First-principles data

With DFT-r2SCAN, we obtain for an O atom (bonded to 2 In and 2 Zn; 2.64 Å from the defect) at interstitial H (charge -1; as H on metal; nearest metals Zn at 1.7 Å, In at 1.9 Å, Zn at 2.2 Å, In at 2.5 Å and Zn at 2.9 Å) in amorphous In-Zn oxide (In:Zn = 1:3) (remark: not checked against measurements; a learned potential made the glass; usually not the lowest form at this charge; without the cell's charged background, about 0.2 eV higher per unit of positive charge; with the core hole its sign may differ) an initial-state O 1s core-level binding energy shift relative to the O average in the defect-free film of -0.25 eV and a change in the atom's initial-state O 1s binding energy on introducing the defect of -0.35 eV.

With DD-PBE0 on HSE06 geometries, we obtain for a complex of a lanthanum-on-zirconium substitution and a fluorine-on-oxygen substitution in HfZrO4 (hafnium zirconium oxide) [Pc] (polar orthorhombic phase, Hf and Zr in alternate (001) planes, charge -1, spin 1/2, on the O site with 1 Hf and 2 Zr at a mean 2.11 Å, about C1 symmetry, nucleus: Zr with 7 O at 2.07 to 2.22 Å, 3.3 Å from the atom with the most spin) (remark: this charge is never the stable one) a Voronoi spin population of the atom of 0.100 electrons.

With RPBE, we obtain for a cluster of 3 Pt atoms on W(110) precovered with 0.5 ML of O at threefold sites in a (2×1) pattern (unreacted with the surface) (remark: the same calculation in r2SCAN+rVV10 missed its lab check; rests on an intact structure that is metastable against reacting with the surface) an energy difference between heaped or upright and flat-lying structures (former minus latter) of 1.65 eV.

With DFT-HSE06, we obtain for P on O's site in β-Ga2O3 [C2/m] (on the O site with 3 Ga neighbours at a mean 1.91 Å, net spin 0 μB at charge +1 and 1 μB at charge 0, in a metastable form at charge +1) (remark: one charge is never the lowest (negative U)) a trap level E_t − E_v (0/1+) of 3.14 eV and a trap depth E_c − E_t (0/1+) of 1.07 eV.

Calculations on SiHCl3(ads) → SiCl3(ads) + H(ads) on Si-terminated Mo3Si(110), CO-precovered at 3.0 nm⁻² (in-plane cell area 1.35 nm²) with rev-vdW-DF2 (remark: this method missed its lab check on clean surfaces' barriers; the clean surface's value is doubtful) yield a transition-state destabilisation relative to the clean surface, both energies referenced to the gas (positive = less stable) of 0.02 eV.

Calculations on Cd on Ga's site next to Zn on Ga's site in zinc-blende GaP [F-43m] (in its lowest form at each charge) with DFT-r2SCAN (remark: the pair may not be bound; not checked against measurements) yield a relaxation volume for q = -2, E_F at the VBM of 8.3 Å3, a relaxation volume in charge state -2 with the Fermi level at the conduction band minimum of 14.4 Å3, a lower bound over defect orientations of the formation energy change per unit tensile biaxial strain in the (001) plane, charge -2, Fermi level at VBM of -54 meV/%, a (dE_f/dε_∥)_max over orientations, (001) biaxial strain, tension positive, q = -2, E_F = E_VBM of -47 meV/%, a strain derivative of the defect formation energy for uniaxial stress along [110] (tensile strain positive), charge state -2, E_F at the VBM, minimum over defect orientations of -27 meV/% and a max ∂E_form/∂ε for [110] uniaxial stress, tension positive, maximum taken over orientations, charge state q = -2, ε_F = VBM of -23 meV/%.

Calculations on the reaction O-H* + SiCl4 + NMe3 → O-SiCl3* + NMe3·HCl (first ligand exchange) on α-cristobalite SiO2(101) with a single-silanol density of 4.9 nm⁻² (in-plane supercell area of 1.63 nm²) with rev-vdW-DF2//r2SCAN+rVV10 (remark: r2SCAN+rVV10 missed its lab check on barriers; a lower path may exist) yield a reaction barrier with respect to the adsorbed initial state of 0.74 eV, a barrier height measured from the separated reactants of -0.57 eV, a backward activation energy from the adsorbed product complex of 1.80 eV and an overall energy barrier including desorption (largest rise from any state to a subsequent one) of 1.33 eV.

Calculations on Co substituting for Rh at the coincidence interface of RhAl(110) with O-terminated α-quartz SiO2(0001) (one solute atom per 1.25 nm², matched at 10:6 surface cells, rotated by 0°, SiO2 strained by 0.9% and -1.1%) with DFT-PBEsol (remark: the same calculation in r2SCAN missed its lab check; an idealized interface, with no sites tried inside the SiO2; the partner has distorted; the conductor would break within itself first; the fracture surfaces are metastable; the bare oxygen-rich face may have a lower form) yield a change in ideal work of separation per segregant atom, Rice-Wang thermodynamic model, segregant on the RhAl fracture surface (negative if embrittling) of 0.45 eV.

Calculations on HF cleavage of the Si-O bond in Si(CF3)(OH)2-OSiH3, a cluster model of a low-k film or silane monolayer, in aqueous solution (extra explicit waters: 3, etchant: 1 M, mechanism: associative) with r2SCAN-D4/SMD//B3LYP-D4 (remark: this method missed its lab check; in ωB97M-V/SMD it lies below a neighboring minimum, so is no barrier from that side) yield a G_rel of the 2nd TS (H transfer, 25 °C, reference: reactants at infinite separation) of 19.8 kJ/mol and a ΔG(separated reactants → Si-O cleavage TS3) at 25 °C of 24.5 kJ/mol.

With optB88-vdW//rev-vdW-DF2, we obtain for the reaction RuCp2* → Ru(cyclo[CCHCHCHCH])(Cp)* + H* on Al-terminated RuAl(100) precovered with 22.3 Ru per nm² (1.61 nm² cell) (remark: the same calculation in rev-vdW-DF2 missed its lab check on clean surfaces' barriers; an adsorbate's ring lies on the surface, and has nearly left its metal; it may split as it lands; the program warned about an electronic state; the search may have missed a lower arrangement of the layer) a forward barrier E_a,fwd, referenced to the adsorbed reactant of 1.08 eV.

With r2SCAN+rVV10, we obtain for an isolated W adatom on monolayer WSe2 under 1.5% biaxial tensile strain (remark: this method missed its lab check on metal adatoms; the adatom is metastable, as it's lower once it enters or rearranges the surface) an atomic adsorption energy with respect to the isolated atom (negative means binding) of -1.254 eV.

With DFT-r2SCAN, we obtain for Be-doped antipolar orthorhombic Pbca ZrO2 with 3.12% Be on the cation sites and 1.56% charge-compensating O vacancies on the O sites (coherent with the (001) plane of the polar phase at -2% biaxial strain, in its own most stable orientation, one SQS supercell (Zr31BeO63)) (remark: not checked against measurements) an energy difference from the polar Pca2_1 film, E − E_film(Pca2_1) of -36.7 meV per formula unit.

With r2SCAN with semicore states, we obtain for an O atom (bonded to 3 Ga at 1.85 to 1.99 Å) in amorphous In-Ga-Zn-O (In:Ga:Zn = 3:1:1) (pristine structure from quench run 7) (remark: such values missed their lab check; a learned potential made the glass) a ¹⁷O quadrupole coupling constant (C_Q) of 5.07 MHz.

With harmonic transition-state theory on RPBE//rev-vdW-DF2, we obtain for the reaction Ru(CH2CHCHCH2)(PhEt)* → Ru(CH2CHCHCH)(PhEt)* + H* on Ru(0001) precovered with 7.5 CO per nm² (1.59 nm² cell, PhEt: ethylbenzene) (remark: may be too fast, as any rise to the separated fragments isn't counted) a log10(reaction probability per collision from the gas) at 300 °C, site blocking by the layer ignored of -35.5.

With harmonic transition-state theory on optB88-vdW//rev-vdW-DF2, we obtain for the reaction Ti(N(CH3)2)3(Cp)* + H* → Ti(N(CH3)2)3* + CpH* on Si/Ti-terminated C54-TiSi2(131) (axes a < b < c) (remark: the same calculation in rev-vdW-DF2 missed its lab check on barriers; only an estimate, as no saddle converged) a 300 °C reverse rate constant per site at unit coverages, log10(k/s⁻¹) of -5.2.

With RPBE//r2SCAN+rVV10, we obtain for the ligand transfer F* + BBr3 → Br* + BFBr2, which hands Br to a top Li atom (originally bonded to 5 F) on (100) LiF surface (surface area of 1.18 nm² per cell) (remark: not checked against measurements) a binding energy of the reactant on the surface before reaction (negative if bound) of 0.06 eV, a net reaction energy including product desorption, relative to the separated reactants of -0.14 eV, a final-state energy before desorption, relative to the separated reactants of 0.03 eV and a ΔE_des of the gaseous product of -0.17 eV.

Calculations on an extra Sn atom in amorphous SiO2 with one OH group per six Si (q = +2, E_F = E_g/2 above the VBM, average of the lowest-energy sites of all cells) with DD-PBE0 on r2SCAN geometries (remark: not checked against measurements; the glass is a bond-switching model) yield a solution energy relative to a free Sn atom of -1.96 eV.

With ωB97M-V/C-PCM//B3LYP-D4, we obtain for the aqueous cleavage of the Ti-N bond of Ti(OH)3-NHTi(OH)3 (a cluster model of the oxidised surface of a nitride of Ti) by water (helped by NH3) (explicit solvation by 3 extra waters, 1 molar etchant, hydrolytic mechanism) (remark: this method missed its lab check; the change with temperature is unreliable; the metal has fewer neighbors than in many solids, so may react far more easily than its film; the metal may hold too few waters; ωB97M-V's barriers on metals are below measured ones; forms with a further bridge, which can be much lower, were left out) a base-10 logarithm of the per-bond Eyring rate in s⁻¹ at 80 °C and an etchant concentration of 1 mol L⁻¹ of 12.1.

With HSE06 (relaxed in HSE06), we obtain for chlorine incorporated in place of oxygen in an amorphous Ga-Zn-O network (Ga-to-Zn ratio of 2 to 1) (site average) (remark: a learned potential made the glass; not checked against measurements) a Fermi level, counted upwards from the conduction band minimum, at which the ion takes two electrons and parts into a neutral O vacancy and a distant ion (charge +1) of 0.02 eV.

Calculations on the reaction H2 → H* + H* (dissociative adsorption) on bare AlN(10-10) (0.93 nm² cell) with transition-state theory on rev-vdW-DF2//r2SCAN+rVV10 (remark: r2SCAN+rVV10 missed its lab check on barriers) yield a log10(rate/s⁻¹) per free site from the gas at 1 Torr, 100 °C of 5.5, a log10(rate/s⁻¹) per free site from the gas at 1 Torr, 200 °C of 5.0, a log10(rate/s⁻¹) per free site from the gas at 1 Torr, 300 °C of 4.8 and a log10(rate/s⁻¹) per free site from the gas at 1 Torr, 400 °C of 4.6.

Calculations on the aqueous cleavage of the Zr-O bond of Zr(OSiH3)2(OH)-OSiH3 (a cluster model of a silicate of Zr) by H2O2 (keeping its O-O bond) (3 further explicit waters, etchant at 1 mol/L, a path on which the metal first binds the new group) with ωB97M-V/C-PCM//B3LYP-D4 (remark: this method missed its lab check; the metal has fewer neighbors than in many solids, so may react far more easily than its film; the metal may hold too few waters; ωB97M-V's barriers on metals are below measured ones; forms with a further bridge, which can be much lower, were left out) yield a Gibbs free energy barrier at 25 °C (largest rise from the reactants or any preceding minimum) of 54.5 kJ/mol and a base-10 logarithm of the per-bond Eyring rate in s⁻¹ at 25 °C and an etchant concentration of 1 mol L⁻¹ of 3.2.

With r2SCAN+rVV10, we obtain for an indium-on-magnesium substitution in MgZnSe2 (magnesium zinc selenide) [P-4m2] (ordered phase of the alloy) (remark: this charge state isn't settled) a distance between In and its nearest neighbor Se in the 0 charge state of 2.75 Å and a displacement of In from the lattice site in charge state 0 of 0.01 Å.

With ωB97M-V/SMD//B3LYP-D4 with no outer waters, we obtain for aqueous [Ru(SO4)2(H2O)4]²⁻ (octahedral, singlet, ligand bound by 2 sulfuryl O; ligand, in any protonation state: sulfate) a HOMO energy level (E_HOMO) of -7.600 eV, a lowest unoccupied molecular orbital (LUMO) energy (state may be diffuse) of 0.725 eV, a continuum solvation free energy ΔG_solv of -827.8 kJ/mol and a dipole moment (origin at the center of mass) of 14.91 D.

Calculations on Mg on In's site next to a vacancy of P in zinc-blende InP [F-43m] (charge 0, atom: P with 1 Mg at 2.45 Å and 3 In at 2.54 to 2.55 Å, 2.5 Å from the defect) with r2SCAN ΔSCF (remark: such values missed their lab check, which had only other elements; one k-point can split like atoms by about 0.3 eV) yield a P 2p XPS chemical shift relative to the defect-free host of -0.35 eV, a P 2p initial-state CLS vs. defect-free bulk of -0.44 eV and a core-hole screening component of the phosphorus 2p XPS chemical shift vs. the defect-free crystal of 0.09 eV.